We ran PET-OMAD-S (machine-learned potential) on orthorhombic Al1 As2 In3 P2 [#38] and found that its softest optical mode frequency at q = 0 (negative if unstable) is 43.16 cm-1.

We ran r2SCAN meta-GGA on Ti2WIn [P4/mmm] and found that its ΔEf is -0.23 eV per atom.

We ran DD-RSH-CAM on cubic Cl6 Cs2 Pb1 Sr1 [#225] (on the lattice of Cs2SrCdCl6) and found that its computed Eg^dir is 6.499 eV.

We ran PBE0 on rhombohedral As2 In7 P2 Sb3 [#160] and found that its computed bandgap energy is 0.40 eV.

When ScAlO3 [R-3c] is calculated with DFT-LDA, the softest optical mode frequency at q = 0 (negative if unstable) is -205.0 cm-1, the relative permittivity εr (electronic contribution, averaged over directions) is 4.616, the mean long-wavelength refractive index is 2.148 and the ne − no is -0.086.

When ScInN2 [R-3m] is calculated with LDA (VWN), the harmonic mean of the directional hole effective masses is 0.404 m0.

When hexagonal In1 Ti1 Zr1 [#194] is calculated with HSE06 hybrid DFT, the mean density of states in a window of roughly ±0.2 eV centred on EF is 0.853 states/eV per atom, the isotropic shear modulus μ (Hill approximation) is 58.93 GPa, the isotropic Young's modulus in the Voigt–Reuss–Hill (VRH) scheme is 150.1 GPa, the C11 is 194.3 GPa, the C12 is 101.4 GPa and the C13 is 54.32 GPa.

We ran PET-OMAD-S (machine-learned potential) on monoclinic H6 Hf2 Te3 Ti1 [#8] and found that its volume is 12.8 Å³ per atom.

When tetragonal Ba1 K1 Sb1 [#129] is calculated with HSE06 hybrid DFT, the density is 3.311 g/cm³, the mean nearest-neighbour (NN) spacing is 3.441 angstrom, the lattice constant a is 5.911 angstrom, the c is 8.561 angstrom and the avg. NN distance at the Ba site (4 neighbors) is 3.464 angstrom.

When trigonal Br6 Cd1 Sr2 [#162] (at 1.5 GPa) is calculated with HSE06+D3, the computed Eg^dir is 4.273 eV.

We ran rev-vdW-DF2 on Au2AgCd [P4/mmm] and found that its computed bandgap energy is 0.00 eV.

When trigonal F6 Li1 Tl1 Zr1 [#149] is calculated with r2SCAN meta-GGA, the volume is 17.1 Å³ per atom.

When Sr2Nb2S7 [Cmc21] is calculated with HSE06 hybrid DFT, the computed bandgap energy is 0.93 eV.

When Ti6TaMoGe4 [C2/m] is calculated with N12, the ΔEf is -0.60 eV per atom.

When tetragonal Br5 Ga1 K4 [#79] is calculated with HSE06 hybrid DFT (remark: without LO-TO splitting), the highest Γ-point phonon frequency is 120 cm-1.

When hexagonal Ga1 Zr3 [#194] is calculated with DFT (PBEsol), the ΔEf is -0.35 eV per atom.

When tetragonal Ir1 Mn7 [#139] is calculated with SevenNet-0 (machine-learned potential), the softest optical mode frequency at q = 0 (negative if unstable) is 101.8 cm-1.

When rhombohedral Hg1 Mg3 Te4 [#160] is calculated with r2SCAN meta-GGA, the computed bandgap energy is 1.08 eV.

We ran r2SCAN meta-GGA on rhombohedral Al2 Ga3 N1 Sb4 [#160] and found that its softest optical mode frequency at q = 0 (negative if unstable) is -99.77 cm-1.

We ran r2SCAN meta-GGA on Hf7ZrO4 [Cm] and found that its density is 12.69 g/cm³, its mean nearest-neighbour (NN) spacing is 2.261 angstrom, its lattice constant a is 10.17 angstrom, its b is 6.328 angstrom, its c is 7.641 angstrom and its conventional unit-cell parameter β is 131.6 degrees.

We ran MACE-MPA-0 (machine-learned potential) on orthorhombic Co1 La2 Mn1 Si6 [#38] (-2.25% biaxial strain in the (001) plane) and found that its volume is 16.8 Å³ per atom.

When tetragonal Al2 Ga1 In1 N4 [#121] (+2.4% biaxial strain in the (001) plane, other dimensions held) is calculated with r2SCAN meta-GGA (remark: without LO-TO splitting), the highest Γ-point phonon frequency is 638 cm-1.

We ran WC on orthorhombic Al1 Ga2 Ir2 Ti3 Zn1 [#38] and found that its mean density of states in a window of roughly ±0.2 eV centred on EF is 0.748 states/eV per atom.

We ran SOGGA on tetragonal Al1 Cu1 Mg2 Se4 [#121] (-1.5% biaxial strain in the (100) plane) and found that its softest optical mode frequency at q = 0 (negative if unstable) is 53.97 cm-1.